| formula | symmetry | system | method | remark | result |
|---|---|---|---|---|---|
| rocksalt MgO | - | complex of an oxygen-site vacancy and a lithium dopant on a magnesium site, charge 0, spin 1/2, about C4v symmetry, nucleus: O with 5 Mg at 2.06 to 2.10 Å and 1 Li at 2.15 Å, 4.78 Å from the atom with the most spin, mean of 4 alike | DD-PBE0 on HSE06 geometries | - | ¹⁷O isotropic hyperfine coupling constant -10.6 MHz; electron–nuclear dipolar coupling constant T for ¹⁷O (A∥ = A_iso + 2T) -2.14 MHz; C_Q(¹⁷O) -0.51 MHz; spin-up minus spin-down electron count in the atom's Voronoi cell 0.013 electrons |
| theta-Al2O3 | C2/m | magnesium dopant on an aluminum site, charge 0, spin 1/2, on the Al site with 6 O at a mean 1.93 Å, about C1 symmetry, nucleus: O with 3 Al at 1.77 to 1.87 Å, 2.64 Å from the atom with the most spin | DD-PBE0 on HSE06 geometries | HSE06, which gave the structure, may spread the hole too far | ¹⁷O isotropic hyperfine coupling constant -10.0 MHz; electron–nuclear dipolar coupling constant T for ¹⁷O (A∥ = A_iso + 2T) -7.61 MHz; C_Q(¹⁷O) 4.01 MHz; spin-up minus spin-down electron count in the atom's Voronoi cell 0.040 electrons |
| monoclinic ZrO2 | - | complex of a nitrogen dopant on an oxygen site and a fluorine dopant on an oxygen site, charge +1, spin 1/2, on the O site with 3 Zr at a mean 2.09 Å and the O site with 3 Zr at a mean 2.09 Å, about C1 symmetry, nucleus: O with 3 Zr at 2.05 to 2.19 Å, 2.8 Å from the atom with the most spin | r2SCAN on HSE06 geometries | this charge is never the stable one; in a test radical the isotropic part was over 25% off the all-electron value | ¹⁷O isotropic hyperfine coupling constant -11.6 MHz; electron–nuclear dipolar coupling constant T for ¹⁷O (A∥ = A_iso + 2T) -5.93 MHz |
| HfO2 | Pca2_1 | complex of a scandium dopant on a hafnium site and a magnesium dopant on a hafnium site, charge 0, spin 1/2, about C1 symmetry, nucleus: O with 2 Hf at 2.12 to 2.16 Å and 1 Mg at 2.43 Å, with the most spin | r2SCAN on HSE06 geometries | a lower, rearranged state exists; the electron may be partly the host's own; in a test radical the isotropic part was over 25% off the all-electron value | ¹⁷O isotropic hyperfine coupling constant -86.8 MHz; electron–nuclear dipolar coupling constant T for ¹⁷O (A∥ = A_iso + 2T) -110 MHz |
| low quartz (SiO2) | - | mercury dopant on a silicon site, charge -1, spin 1/2, about C2 symmetry, nucleus: O with 1 Si at 1.58 Å and 1 Hg at 2.20 Å, 2.2 Å from the atom with the most spin, mean of 2 alike | DD-PBE0 on HSE06 geometries | - | ¹⁷O isotropic hyperfine coupling constant -35.6 MHz; electron–nuclear dipolar coupling constant T for ¹⁷O (A∥ = A_iso + 2T) -39.2 MHz; spin-up minus spin-down electron count in the atom's Voronoi cell 0.231 electrons |
| c-In2O3 | - | complex of a zirconium dopant on an indium site and a magnesium dopant on an indium site, charge +1, spin 1/2, on the In site with 6 O at a mean 2.18 Å and the In site with 6 O at a mean 2.19 Å, about C1 symmetry, nucleus: O with 4 In at 2.13 to 2.32 Å, 2.66 Å from the atom with the most spin | PBEsol on HSE06 geometries | - | ¹⁷O isotropic hyperfine coupling constant -9.90 MHz; electron–nuclear dipolar coupling constant T for ¹⁷O (A∥ = A_iso + 2T) -27.0 MHz; C_Q(¹⁷O) -2.10 MHz; spin-up minus spin-down electron count in the atom's Voronoi cell 0.170 electrons |
| rutile GeO2 | P4_2/mnm | iron dopant on a germanium site, charge +1, spin 3/2, about D2h symmetry, nucleus: O with 1 Fe at 1.84 Å and 2 Ge at 1.90 to 1.97 Å, 1.84 Å from the atom with the most spin, mean of 4 alike | r2SCAN on HSE06 geometries | in a test radical the isotropic part was over 25% off the all-electron value | ¹⁷O isotropic hyperfine coupling constant -6.41 MHz; electron–nuclear dipolar coupling constant T for ¹⁷O (A∥ = A_iso + 2T) -6.06 MHz |
| hafnon (HfSiO4) | - | complex of a silicon-site vacancy and a titanium dopant on a hafnium site, charge -3, spin 1/2, about Cs symmetry, nucleus: O with 2 Hf at 2.05 to 2.12 Å and 1 O at 2.21 Å, with the most spin | PBEsol on HSE06 geometries | - | ¹⁷O isotropic hyperfine coupling constant -45.9 MHz; electron–nuclear dipolar coupling constant T for ¹⁷O (A∥ = A_iso + 2T) -113 MHz; C_Q(¹⁷O) -12.2 MHz; spin-up minus spin-down electron count in the atom's Voronoi cell 0.756 electrons |
| beta-Ga2O3 | C2/m | complex of a magnesium dopant on a gallium site and a germanium dopant on a gallium site, charge +1, spin 1/2, on the Ga site with 4 O at a mean 1.84 Å and the Ga site with 6 O at a mean 2.00 Å, about C1 symmetry, nucleus: O with 2 Ga at 1.90 Å and 1 Mg at 2.10 Å, with the most spin | PBEsol on HSE06 geometries | - | ¹⁷O isotropic hyperfine coupling constant -40.3 MHz; electron–nuclear dipolar coupling constant T for ¹⁷O (A∥ = A_iso + 2T) -67.5 MHz; C_Q(¹⁷O) -3.61 MHz; spin-up minus spin-down electron count in the atom's Voronoi cell 0.436 electrons |
| cubic Y2O3 | - | complex of the oxygen self-interstitial and an aluminum dopant on an yttrium site, charge +1, spin 1/2, on the Y site with 6 O at a mean 2.28 Å, about C1 symmetry, nucleus: O with 1 Al at 1.94 Å and 3 Y at 2.33 to 2.51 Å, 3.04 Å from the atom with the most spin | PBEsol on HSE06 geometries | this charge is never the stable one | ¹⁷O isotropic hyperfine coupling constant -1.73 MHz; electron–nuclear dipolar coupling constant T for ¹⁷O (A∥ = A_iso + 2T) -4.63 MHz; C_Q(¹⁷O) -1.89 MHz; spin-up minus spin-down electron count in the atom's Voronoi cell 0.028 electrons |
| HfZrO4 | Pc | complex of a tantalum dopant on a hafnium site and a strontium dopant on a hafnium site, polar orthorhombic phase, Hf and Zr in alternate (001) planes, charge 0, spin 1/2, about C1 symmetry, nucleus: O with 2 Hf at 2.03 to 2.14 Å and 1 Zr at 2.16 Å, 4.56 Å from the atom with the most spin | PBEsol on HSE06 geometries | this charge is never the stable one | ¹⁷O isotropic hyperfine coupling constant -2.49 MHz; electron–nuclear dipolar coupling constant T for ¹⁷O (A∥ = A_iso + 2T) -5.81 MHz; C_Q(¹⁷O) 1.11 MHz; spin-up minus spin-down electron count in the atom's Voronoi cell 0.037 electrons |
| rutile SnO2 | P4_2/mnm | technetium dopant on a tin site, charge 0, spin 3/2, about D2h symmetry, nucleus: O with 3 Sn at 2.06 to 2.07 Å, 3.81 Å from the atom with the most spin, mean of 4 alike | DD-PBE0 on HSE06 geometries | - | ¹⁷O isotropic hyperfine coupling constant -1.90 MHz; electron–nuclear dipolar coupling constant T for ¹⁷O (A∥ = A_iso + 2T) -0.29 MHz; C_Q(¹⁷O) 6.61 MHz; spin-up minus spin-down electron count in the atom's Voronoi cell 0.005 electrons |